DFT results

At the rigid-ion Morse (force field) level, Ruddlesden-Popper barium orthostannate in I4/mmm, No. 139 ([001], [100] shear strain component = +4.5%) (remark: without LO-TO splitting) shows a top zone-centre optical mode of 681 1/cm.